DFT results

Compound & Case & Method & Remark & Final-state partial charge on O from Bader analysis, including the charge of the core hole [e] & Gain in QTAIM electron population of the adsorbate due to the core hole (exaggerates the charge transfer) \\
\hline
hydroxylated α-Al₂O₃(0001) (15.3 bridging OH/nm²) & O atom (bonded to W) of intact adsorbed WOF4, surface coverage 0.73 nm⁻² & r2SCAN on r2SCAN+rVV10 geometries & less sure, as electrons probably drifted into a level that the hole pulls down & -0.47 & 0.29 \\